PET-OMat-S (machine-learned potential) gives Cd<sub>3</sub>PSb [Cmme] an E<sub>f</sub> of 0.1 eV atom⁻¹.

MACE-MPA-0 (machine-learned potential) gives SrPbTi<sub>2</sub>O<sub>6</sub> [P4/mmm] (+1% equibiaxial strain in (001)) a strain-induced change in total energy of 2.427 meV per atom and a mean biaxial stress (tension positive) of 3.076 GPa.